DFT results

[r2SCAN meta-GGA] La2CePt3Sn3 [Amm2]: Ce spin moment magnitude (with SOC) = 0.98 μB, total m_s (with SOC) = 1.13 μB per formula unit
[r2SCAN+rVV10] Nb2MoTe4Se2 [R3m]: Nb spin moment magnitude (with SOC) = 0.43 μB